With PBEsol, we obtain for 6.25 cat% Y-doped polar orthorhombic HfO2 (Pca21) with charge-compensating vacancies on 1.56% of the oxygen sites and dopants sequentially filling neighboring cation layers perpendicular to the c axis (fully relaxed (zero stress), Hf30Y2O63 supercell, single ferroelectric domain, Voigt axes 1 ∥ long lattice vector and 3 ∥ P counted from fluorite) (remark: not checked against measurements) a piezoelectric constant e33 of -1.29 C/m², a piezoelectric constant e31 of -1.33 C/m², a piezoelectric constant e32 of -1.41 C/m², a piezoelectric constant e15 of -0.17 C/m² and a piezoelectric constant e24 of 0.66 C/m².